* α-cristobalite SiO₂(101) with a single-silanol density of 4.9 nm⁻², band of the O-H stretch of weakly hydrogen-bonded OH bonded to Si (2 modes per cell) at the reacting site after the step O-SiMe3* + ZrCl4 → O-ZrCl3* + SiMe3Cl (earlier: SiMe3(NMe2) binds at O-H and loses NMe2 as HNMe2), 1.6 nm² cell: rev-vdW-DF2 (remark: not checked against measurements; the product may have lower forms) infrared intensity I_⊥ (per cell, field perpendicular to the surface plane) 75 km/mol